First-principles data

| Crystal | Space group | Case | Functional | Remark | Formation energy per atom [eV per atom] | expt. |
|---|---|---|---|---|---|---|
| Hf2TaC3 | C2/m | C2/m-ordered, unlike-pair fraction 44% | r²SCAN | - | -1.1 | - |
| Cd2Mg3Se3Te2 | R3m | - | TPSS | doubtful: it includes the strain energy of another functional's geometry | -0.9 | - |
| VCo2 | P-3m1 | - | RPBE | doubtful: it includes the strain energy of another functional's geometry | 0.1 | - |
| rock salt BiSe | - | - | LDA | - | -0.1 | BiSe (P-3m1): formation enthalpy -46.1 kJ/mol (298.15 K) |